* tetragonal Ni4Rh3 (I4/mmm): DFT (PBEsol) magnetization M 0.49 μ_B/atom
* AgCd2AlSe4 (I-42m), (100) surface, 12.0 Å film: r²SCAN+D3(BJ)-ATM (remark: doubtful: it includes the strain energy of another functional's geometry) specific surface energy 0.68 J m-2